First-principles data

tetragonal (P42/nmc) ZrO2 with Y on 12.5% of the cation sites and compensating vacancies on 3.12% of the O sites, with the dopants clustered on neighbouring sites, stress-free, Zr28Y4O62 cell / DFT-r2SCAN (remark: the same calculation in r2SCAN+rVV10 missed its lab check; the polar phase is strongly distorted) / total energy difference with respect to the polar Pca2_1 polymorph -24.4 meV per formula unit
t-ZrO₂ (space group P42/nmc) co-doped with 6.25% Al and 6.25% Ga on cation sites plus 3.12% compensating V_O per O site, stress-free, one quasi-random Zr28Al2Ga2O62 cell / DFT-PBEsol (remark: the same calculation in r2SCAN+rVV10 missed its lab check; the polar phase is strongly distorted; the tetragonal cell is distorted, and is tetragonal only on average) / total energy difference with respect to the polar Pca2_1 polymorph -23.9 meV per formula unit
non-polar Pbcn phase of HfO₂ with 6.25% of the cations replaced by Dy and 1.56% of the O sites vacant for charge compensation, stress-free, one quasi-random Hf30Dy2O63 cell / DFT-PBEsol (remark: not checked against measurements) / total energy difference with respect to the polar Pca2_1 polymorph 85.3 meV per formula unit
monoclinic (P21/c) HfO2 with Y on 6.25% of the cation sites and F on 3.12% of the anion sites, stress-free, one quasi-random Hf30Y2O62F2 cell / HSE06 on r2SCAN+rVV10 geometries (remark: not checked against measurements) / total energy difference with respect to the polar Pca2_1 polymorph -62.2 meV per formula unit
monoclinic (P21/c) ZrO2 with Gd on 3.12% of the cation sites and Ta on 3.12% of the cation sites, stress-free, one quasi-random Zr30GdTaO64 cell / HSE06 on r2SCAN+rVV10 geometries (remark: not checked against measurements) / total energy difference with respect to the polar Pca2_1 polymorph -57.0 meV per formula unit
non-polar orthorhombic (Pbcn) HfO2 with Zr on 50% of the cation sites, with the dopants filling adjacent cation planes in turn, normal to the polar phase's b axis, stress-free, Hf16Zr16O64 cell / DFT-r2SCAN (remark: not checked against measurements) / total energy difference with respect to the polar Pca2_1 polymorph 46.0 meV per formula unit
monoclinic (P21/c) Hf₀.₅Zr₀.₅O₂ with Al on 3.12% of cation sites and F on 1.56% of anion sites, stress-free, one quasi-random Zr16Hf15AlO63F cell / DFT-PBEsol (remark: not checked against measurements) / total energy difference with respect to the polar Pca2_1 polymorph -54.5 meV per formula unit
antipolar orthorhombic Pbca ZrO₂ with an uncompensated oxygen-vacancy concentration of 1.56% of O sites, stress-free, Zr32O63 cell / r2SCAN+rVV10 (remark: not checked against measurements) / total energy difference with respect to the polar Pca2_1 polymorph -15.1 meV per formula unit
antipolar orthorhombic (Pbca) Hf0.5Zr0.5O2 with Ge on 6.25% of the cation sites and uncompensated vacancies on 1.56% of the O sites, stress-free, one quasi-random Hf15Zr15Ge2O63 cell / DFT-r2SCAN (remark: not checked against measurements) / total energy difference with respect to the polar Pca2_1 polymorph -4.1 meV per formula unit
monoclinic (P21/c) Hf₀.₅Zr₀.₅O₂ where Gd and Sc occupy 6.25% and 6.25% of the cation sites and compensating vacancies occupy 3.12% of the O sites, stress-free, one quasi-random Hf14Zr14Gd2Sc2O62 cell / r2SCAN+rVV10 (remark: not checked against measurements; the polar phase is strongly distorted) / total energy difference with respect to the polar Pca2_1 polymorph -14.6 meV per formula unit
Pbca Hf₀.₅Zr₀.₅O₂ doped with 6.25% Sc on the cation sublattice, with 1.56% charge-compensating plus 3.12% uncompensated vacancies on the O sublattice, stress-free, one quasi-random Hf15Zr15Sc2O61 cell / DFT (LDA) (remark: not checked against measurements) / total energy difference with respect to the polar Pca2_1 polymorph -13.3 meV per formula unit
antipolar orthorhombic (Pbca) HfO2 with Gd on 12.5% of the cation sites and Ta on 12.5% of the cation sites, stress-free, one quasi-random Hf24Gd4Ta4O64 cell / HSE06 on r2SCAN+rVV10 geometries (remark: not checked against measurements) / total energy difference with respect to the polar Pca2_1 polymorph -7.8 meV per formula unit
P21/c Hf₀.₅Zr₀.₅O₂ with 12.5% of the cations replaced by Dy, charge-balanced by O vacancies at 3.12% site concentration, stress-free, one quasi-random Hf14Zr14Dy4O62 cell / DFT (LDA) (remark: not checked against measurements) / total energy difference with respect to the polar Pca2_1 polymorph -14.4 meV per formula unit
nonpolar orthorhombic Pbcn Hf₀.₅Zr₀.₅O₂ co-doped with 6.25% Ga on the cation sublattice and 3.12% F on the anion sublattice, stress-free, one quasi-random Hf15Zr15Ga2O62F2 cell / HSE06 on r2SCAN+rVV10 geometries (remark: not checked against measurements) / total energy difference with respect to the polar Pca2_1 polymorph 12.2 meV per formula unit
antipolar Pbca-Hf₀.₅Zr₀.₅O₂ with 12.5% of the host cations replaced by lanthanum and 12.5% by tantalum, stress-free, one quasi-random Hf12Zr12La4Ta4O64 cell / DFT (LDA) (remark: not checked against measurements; the polar phase is strongly distorted) / total energy difference with respect to the polar Pca2_1 polymorph -8.0 meV per formula unit
monoclinic (P21/c) HfO2 with Zr on 25% of the cation sites, with the dopants filling adjacent cation planes in turn, normal to the polar phase's a axis, stress-free, Hf24Zr8O64 cell / r2SCAN+rVV10 (remark: not checked against measurements) / total energy difference with respect to the polar Pca2_1 polymorph -41.5 meV per formula unit
antipolar Pbca phase of ZrO₂ with Zn substituted on 6.25% of the cation sites and 3.12% of the O sites vacant for charge compensation, stress-free, one quasi-random Zr30Zn2O62 cell / DFT (LDA) (remark: not checked against measurements) / total energy difference with respect to the polar Pca2_1 polymorph -8.6 meV per formula unit
antipolar Pbca-Hf₀.₅Zr₀.₅O₂ with 12.5% of the host cations replaced by yttrium and 12.5% by tantalum, stress-free, one quasi-random Hf12Zr12Y4Ta4O64 cell / DFT (LDA) (remark: not checked against measurements) / total energy difference with respect to the polar Pca2_1 polymorph -14.3 meV per formula unit
non-polar orthorhombic (Pbcn) HfO2 with Y on 6.25% of the cation sites and compensating vacancies on 1.56% of the O sites, with the dopants filling adjacent cation planes in turn, normal to the polar phase's b axis, stress-free, Hf30Y2O63 cell / DFT-r2SCAN (remark: not checked against measurements) / total energy difference with respect to the polar Pca2_1 polymorph 46.1 meV per formula unit
antipolar orthorhombic (Pbca) Hf0.5Zr0.5O2 with Ca on 3.12% of the cation sites and compensating vacancies on 1.56% of the O sites, stress-free, one quasi-random Zr16Hf15CaO63 cell / DFT-PBEsol (remark: not checked against measurements) / total energy difference with respect to the polar Pca2_1 polymorph -11.9 meV per formula unit
antipolar orthorhombic (Pbca) ZrO2 with Ge on 6.25% of the cation sites, with the dopants filling adjacent cation planes in turn, normal to the polar phase's c axis, stress-free, Zr30Ge2O64 cell / HSE06 on r2SCAN+rVV10 geometries (remark: not checked against measurements) / total energy difference with respect to the polar Pca2_1 polymorph 37.8 meV per formula unit
monoclinic (P21/c) HfO2 with Ni on 6.25% of the cation sites and compensating vacancies on 3.12% of the O sites, stress-free, one quasi-random Hf30Ni2O62 cell / r2SCAN+rVV10 (remark: not checked against measurements) / total energy difference with respect to the polar Pca2_1 polymorph -46.4 meV per formula unit
tetragonal (P42/nmc) ZrO2 with La on 6.25% of the cation sites and compensating vacancies on 1.56% of the O sites, with the dopants filling adjacent cation planes in turn, normal to the polar phase's b axis, stress-free, Zr30La2O63 cell / HSE06 on r2SCAN+rVV10 geometries (remark: the same calculation in r2SCAN+rVV10 missed its lab check) / total energy difference with respect to the polar Pca2_1 polymorph 11.5 meV per formula unit
Ba-doped tetragonal (P42/nmc) HfO₂ with Ba on 9.38% of cation sites and compensating vacancies on 4.69% of O sites, stress-free, one quasi-random Hf29Ba3O61 cell / r2SCAN+rVV10 (remark: this method missed its lab check; a more distorted form of the stress-free polar phase is lower; the tetragonal cell is distorted, and is tetragonal only on average) / total energy difference with respect to the polar Pca2_1 polymorph -66.8 meV per formula unit